Simulation summary

Within r²SCAN, the (110) surface of PdSn7Si16O48 (space group P2) is found to have a γ_surf of 1.10 J/m^2.
Within r2SCAN+rVV10, Ta4W2Re2O23 (0001) (space group R32, No. 155) is found to have a γ_surf of 0.24 J/m^2.
Within r²SCAN, the (0001) surface of CsTa3O6 (space group P63/mcm) is found to have a γ_surf of 0.31 J/m^2.
Within r²SCAN, C15b NdMgNi4 (331) is found to have a γ_surf of 1.68 J/m^2.
The (001) surface of CsRbSc2O4 (space group P4mm) was studied in r2SCAN+rVV10, where its γ_surf equals 0.25 J/m^2.
InGaAs2 (311) (space group F-43m, No. 216) was studied in r2SCAN+rVV10, where its γ_surf equals 0.88 J/m^2.
Within r2SCAN+rVV10, CsPt2Al2 (0001) (space group R-3m, No. 166) is found to have a γ_surf of 0.34 J/m^2.
Bi2Sb2SiO8 (310) (space group Pcca, No. 54) was studied in r²SCAN (remark: may be polar), where its γ_surf equals 0.56 J/m^2.
As measured, the (100) surface of LiF (Fm-3m) has a surface energy of 0.34 J/m² ((100) face, 298 K). LiF (100) was studied in r2SCAN+rVV10, where its γ_surf equals 0.54 J/m^2.
Within r²SCAN, Na3AuO2 (121) (space group Ibam, No. 72) is found to have a γ_surf of 0.60 J/m^2.
orthorhombic Fe3B (110) was studied in r²SCAN, where its γ_surf equals 2.65 J/m^2.
Within r²SCAN, the (001) surface of Ti3Al7 (space group C2/m) is found to have a γ_surf of 1.27 J/m^2.
The (0001) surface of Ca5V4O15 (space group P321) was studied in r²SCAN (remark: perhaps lowered by a distortion), where its γ_surf equals 0.57 J/m^2.
CdP2O6N2H6 (10-1) (space group P2_1, No. 4) was studied in r2SCAN+D4, where its γ_surf equals 0.63 J/m^2.
CuZn23O24 (101) (space group C2/m, No. 12) was studied in r²SCAN, where its γ_surf equals 0.92 J/m^2.
Al2V4O9 (01-12) (space group P-3c1, No. 165) was studied in r²SCAN, where its γ_surf equals 1.42 J/m^2.